Ca4Zn2N2BiSb (P4/mmm), +3% shear strain between [001] and [110]
functional: GGA-PBEsol
DOS near EF (about ±0.2 eV): 0.100 states/eV per atom
energy difference ΔE with respect to the unstrained lattice: 3.331 meV atom⁻¹
τ: 1.786 GPa

rhombohedral Ag1 In1 Se1 Te1 (R3m), biaxial ε∥ = -1.2%, (0001) plane
functional: GGA-PBEsol
DOS near EF (about ±0.2 eV): 0.283 states/eV per atom
mean Fermi velocity ⟨vF⟩: 3.494 10⁵ m/s
energy difference ΔE with respect to the unstrained lattice: 2.359 meV atom⁻¹
mean in-plane stress (negative in compression): -0.936 GPa

hexagonal Al1 B4 Mg1 (P6/mmm)
functional: r2SCAN meta-GGA
DOS near EF (about ±0.2 eV): 0.105 states/eV per atom

rhombohedral Cr2 Hf1 N5 Ti2 (R3m), biaxial ε∥ = +2.4%, (0001) plane
functional: HSE06 hybrid DFT
DOS near EF (about ±0.2 eV): 0.158 states/eV per atom
near-EF spin polarization: -20.62 %
highest spin magnetic moment among all atomic sites: 2.614 Bohr magnetons
energy difference ΔE with respect to the unstrained lattice: 19.87 meV atom⁻¹
mean in-plane stress (negative in compression): 13.26 GPa